Calculated properties

1. an isolated pair of neutral Si and Ca atoms, lowest electronic state found: scalar-relativistic r2SCAN HOMO level at 0.45 Å separation -7.03 eV, HOMO level at 0.5 Å separation -6.09 eV, HOMO level at 0.6 Å separation -4.21 eV, HOMO level at 0.7 Å separation -3.00 eV, HOMO level at 0.8 Å separation -3.69 eV, HOMO level at 0.9 Å separation -3.07 eV
2. single gas-phase pair of neutral Zn and Br atoms, energetically lowest electronic state obtained: scalar-relativistic r2SCAN HOMO level at 0.6 Å separation -2.22 eV, HOMO level at 0.7 Å separation -2.36 eV, HOMO level at 0.8 Å separation -2.41 eV, HOMO level at 0.9 Å separation -2.77 eV, HOMO level at 1 Å separation -3.19 eV, HOMO level at 1.1 Å separation -3.59 eV
3. single gas-phase pair of neutral H and Li atoms, energetically lowest electronic state obtained: scalar-relativistic r2SCAN HOMO level at 1.2 Å separation -4.66 eV
4. single gas-phase pair of neutral Sb and Hg atoms, energetically lowest electronic state obtained: scalar-relativistic r2SCAN HOMO level at 0.4 Å separation -3.94 eV, HOMO level at 0.45 Å separation -2.88 eV, HOMO level at 0.5 Å separation -2.65 eV, HOMO level at 0.6 Å separation -2.85 eV, HOMO level at 0.7 Å separation -2.37 eV, HOMO level at 0.8 Å separation -1.73 eV
5. single gas-phase pair of neutral Sc and Zn atoms, energetically lowest electronic state obtained: scalar-relativistic r2SCAN HOMO level at 0.2 Å separation -4.52 eV, HOMO level at 0.25 Å separation -4.19 eV, HOMO level at 0.3 Å separation -5.09 eV, HOMO level at 0.35 Å separation -4.36 eV, HOMO level at 0.4 Å separation -4.39 eV, HOMO level at 0.45 Å separation -4.69 eV
6. single gas-phase pair of neutral Sc and Cr atoms, energetically lowest electronic state obtained: scalar-relativistic r2SCAN HOMO level at 1.1 Å separation -3.26 eV, HOMO level at 1.2 Å separation -2.56 eV, HOMO level at 1.3 Å separation -2.13 eV, HOMO level at 1.4 Å separation -2.97 eV, HOMO level at 1.5 Å separation -3.18 eV, HOMO level at 1.6 Å separation -3.46 eV
7. single gas-phase pair of neutral Ar and W atoms, energetically lowest electronic state obtained: scalar-relativistic r2SCAN HOMO level at 0.7 Å separation -4.91 eV, HOMO level at 0.8 Å separation -5.26 eV, HOMO level at 0.9 Å separation -4.80 eV, HOMO level at 1 Å separation -4.47 eV, HOMO level at 1.1 Å separation -4.42 eV, HOMO level at 1.2 Å separation -4.02 eV
8. single gas-phase pair of neutral V and Xe atoms, energetically lowest electronic state obtained: scalar-relativistic r2SCAN HOMO level at 1.3 Å separation -4.69 eV, HOMO level at 1.4 Å separation -4.26 eV, HOMO level at 1.5 Å separation -3.85 eV, HOMO level at 1.6 Å separation -3.55 eV, HOMO level at 1.8 Å separation -3.00 eV, HOMO level at 2 Å separation -2.75 eV
9. an isolated pair of neutral H and Sn atoms, lowest electronic state found: scalar-relativistic r2SCAN HOMO level at 1.2 Å separation -4.41 eV, HOMO level at 1.3 Å separation -4.37 eV, HOMO level at 1.4 Å separation -4.35 eV
10. single gas-phase pair of neutral Na and I atoms, energetically lowest electronic state obtained: scalar-relativistic r2SCAN HOMO level at 1.1 Å separation -5.06 eV, HOMO level at 1.2 Å separation -5.00 eV, HOMO level at 1.3 Å separation -4.96 eV, HOMO level at 1.4 Å separation -4.96 eV, HOMO level at 1.5 Å separation -5.00 eV, HOMO level at 1.6 Å separation -5.10 eV
11. single gas-phase pair of neutral H and Cr atoms, energetically lowest electronic state obtained: scalar-relativistic r2SCAN HOMO level at 1.2 Å separation -4.22 eV, HOMO level at 1.3 Å separation -4.34 eV
12. single gas-phase pair of neutral Mo and Ru atoms, energetically lowest electronic state obtained: scalar-relativistic r2SCAN HOMO level at 0.3 Å separation -4.88 eV, HOMO level at 0.35 Å separation -3.56 eV, HOMO level at 0.4 Å separation -2.57 eV, HOMO level at 0.45 Å separation -3.75 eV, HOMO level at 0.5 Å separation -4.60 eV, HOMO level at 0.6 Å separation -3.83 eV
13. an isolated pair of neutral Br atoms, lowest electronic state found: scalar-relativistic r2SCAN HOMO level at 1.3 Å separation -4.62 eV, HOMO level at 1.4 Å separation -4.89 eV, HOMO level at 1.5 Å separation -5.17 eV, HOMO level at 1.6 Å separation -5.47 eV, HOMO level at 1.8 Å separation -6.05 eV, HOMO level at 2 Å separation -6.55 eV
14. single gas-phase pair of neutral Ru and Te atoms, energetically lowest electronic state obtained: scalar-relativistic r2SCAN HOMO level at 0.8 Å separation -4.63 eV, HOMO level at 0.9 Å separation -4.18 eV, HOMO level at 1 Å separation -4.69 eV, HOMO level at 1.1 Å separation -4.47 eV, HOMO level at 1.2 Å separation -4.80 eV, HOMO level at 1.3 Å separation -4.35 eV
15. single gas-phase pair of neutral Ca and Sr atoms, energetically lowest electronic state obtained: scalar-relativistic r2SCAN HOMO level at 0.6 Å separation -3.37 eV, HOMO level at 0.7 Å separation -3.26 eV, HOMO level at 0.8 Å separation -3.54 eV, HOMO level at 0.9 Å separation -4.40 eV, HOMO level at 1 Å separation -3.91 eV, HOMO level at 1.1 Å separation -3.59 eV
16. single gas-phase pair of neutral Na and Pb atoms, energetically lowest electronic state obtained: scalar-relativistic r2SCAN HOMO level at 2 Å separation -4.12 eV, HOMO level at 2.2 Å separation -4.02 eV, HOMO level at 2.4 Å separation -3.82 eV, HOMO level at 2.6 Å separation -3.66 eV
17. single gas-phase pair of neutral Ti and Ni atoms, energetically lowest electronic state obtained: scalar-relativistic r2SCAN HOMO level at 0.2 Å separation -4.51 eV, HOMO level at 0.25 Å separation -4.58 eV, HOMO level at 0.3 Å separation -5.05 eV, HOMO level at 0.35 Å separation -5.37 eV, HOMO level at 0.4 Å separation -6.06 eV, HOMO level at 0.45 Å separation -4.84 eV
18. single gas-phase pair of neutral He and O atoms, energetically lowest electronic state obtained: scalar-relativistic r2SCAN HOMO level at 0.25 Å separation -11.47 eV, HOMO level at 0.3 Å separation -11.17 eV, HOMO level at 0.35 Å separation -10.89 eV, HOMO level at 0.4 Å separation -10.61 eV, HOMO level at 0.45 Å separation -10.33 eV, HOMO level at 0.5 Å separation -10.06 eV
19. single gas-phase pair of neutral Fe and Ir atoms, energetically lowest electronic state obtained: scalar-relativistic r2SCAN HOMO level at 0.7 Å separation -4.78 eV, HOMO level at 0.8 Å separation -4.57 eV, HOMO level at 0.9 Å separation -4.50 eV, HOMO level at 1 Å separation -4.40 eV, HOMO level at 1.1 Å separation -3.69 eV, HOMO level at 1.2 Å separation -3.76 eV
20. single gas-phase pair of neutral Zn and Hg atoms, energetically lowest electronic state obtained: scalar-relativistic r2SCAN HOMO level at 0.35 Å separation -3.60 eV, HOMO level at 0.4 Å separation -3.97 eV, HOMO level at 0.45 Å separation -4.48 eV, HOMO level at 0.5 Å separation -4.11 eV, HOMO level at 0.6 Å separation -4.18 eV, HOMO level at 0.7 Å separation -4.74 eV
21. an isolated pair of neutral F and Mo atoms, lowest electronic state found: scalar-relativistic r2SCAN HOMO level at 0.2 Å separation -2.84 eV, HOMO level at 0.25 Å separation -2.92 eV, HOMO level at 0.3 Å separation -2.98 eV, HOMO level at 0.35 Å separation -3.02 eV, HOMO level at 0.4 Å separation -3.04 eV, HOMO level at 0.45 Å separation -3.03 eV
22. single gas-phase pair of neutral Na and La atoms, energetically lowest electronic state obtained: scalar-relativistic r2SCAN HOMO level at 0.5 Å separation -2.99 eV, HOMO level at 0.6 Å separation -3.80 eV, HOMO level at 0.7 Å separation -3.10 eV, HOMO level at 0.8 Å separation -2.78 eV, HOMO level at 0.9 Å separation -2.79 eV, HOMO level at 1 Å separation -2.74 eV
23. an isolated pair of neutral Li and Hf atoms, lowest electronic state found: scalar-relativistic r2SCAN HOMO level at 0.125 Å separation -4.79 eV, HOMO level at 0.15 Å separation -4.78 eV, HOMO level at 0.2 Å separation -4.39 eV, HOMO level at 0.25 Å separation -4.15 eV, HOMO level at 0.3 Å separation -3.90 eV, HOMO level at 0.35 Å separation -4.83 eV
24. single gas-phase pair of neutral F and Rb atoms, energetically lowest electronic state obtained: scalar-relativistic r2SCAN HOMO level at 1.6 Å separation -4.77 eV, HOMO level at 1.8 Å separation -5.33 eV
25. single gas-phase pair of neutral Ar and Xe atoms, energetically lowest electronic state obtained: scalar-relativistic r2SCAN HOMO level at 1.2 Å separation -2.68 eV, HOMO level at 1.3 Å separation -2.10 eV, HOMO level at 1.4 Å separation -2.86 eV, HOMO level at 1.5 Å separation -2.85 eV, HOMO level at 1.6 Å separation -2.79 eV, HOMO level at 1.8 Å separation -3.12 eV
26. single gas-phase pair of neutral Na and Ca atoms, energetically lowest electronic state obtained: scalar-relativistic r2SCAN HOMO level at 1.5 Å separation -2.42 eV, HOMO level at 1.6 Å separation -2.50 eV, HOMO level at 1.8 Å separation -2.63 eV, HOMO level at 2 Å separation -2.63 eV, HOMO level at 2.2 Å separation -2.55 eV, HOMO level at 2.4 Å separation -2.42 eV
27. single gas-phase pair of neutral Pd and Au atoms, energetically lowest electronic state obtained: scalar-relativistic r2SCAN HOMO level at 0.4 Å separation -4.06 eV, HOMO level at 0.45 Å separation -4.87 eV, HOMO level at 0.5 Å separation -5.12 eV, HOMO level at 0.6 Å separation -6.08 eV, HOMO level at 0.7 Å separation -6.08 eV, HOMO level at 0.8 Å separation -6.22 eV
28. single gas-phase pair of neutral B and Na atoms, energetically lowest electronic state obtained: scalar-relativistic r2SCAN HOMO level at 1.2 Å separation -4.18 eV, HOMO level at 1.3 Å separation -4.04 eV, HOMO level at 1.4 Å separation -3.88 eV, HOMO level at 1.5 Å separation -3.72 eV, HOMO level at 1.6 Å separation -3.57 eV, HOMO level at 1.8 Å separation -3.33 eV
29. single gas-phase pair of neutral Be and Y atoms, energetically lowest electronic state obtained: scalar-relativistic r2SCAN HOMO level at 0.8 Å separation -4.54 eV, HOMO level at 0.9 Å separation -4.45 eV, HOMO level at 1 Å separation -4.34 eV, HOMO level at 1.1 Å separation -4.25 eV, HOMO level at 1.2 Å separation -4.18 eV, HOMO level at 1.3 Å separation -4.15 eV